Compound & Space group & Functional & ρ [g/cm^3] & E$_{hull}$ (compound itself excluded from the hull) [meV atom⁻¹] & Cohesive energy [eV/atom] & DOS at E$_{F}$ [per eV per atom] \\
\hline
Sc2Ge5 & R-3m & DFT-r2SCAN & 5.03 & 103 & 4.33 & 0.19 \\